compound; system; functional; remark; 5-cell median of the bottleneck energy on the easiest permeation path through the glass, relative to the permeant in vacuum [eV]; median migration energy Em of 5 model cells (deepest site to the peak of the lowest-barrier path across the glass) [eV]
GeS₂ glass; one triplet O2 molecule; PBE0-D3(BJ) on r²SCAN+rVV10 geometries; "not checked against measurements; a learned potential made the glass; the search can miss sites where the gas takes an electron or reacts; in some cells one of the path's saddles is unconfirmed, so the barrier may be too low, or the top is approximate, as no saddle converged"; 0.31; 0.53